DFT results

- bare Mo(110), surface Mo atom (bonded to 10 Mo, and to Si of the adsorbate; 0.1 Å below the adsorbate-free surface's top heavy atom) beside reacted Si2Cl6 (split into 2 × ClSi (on Mo) and 4 × Cl (on Mo)), coverage 0.89 per nm²: RPBE ΔSCF on r2SCAN+rVV10 geometries (remark: its lab check passed, but had no case like this; other products may be lower) Mo 3d5/2 core-level binding energy (CLBE, Fermi-level reference, aligned to one measured peak) 227.58 eV, Mo 3d5/2 binding energy shift relative to the substrate peak -0.31 eV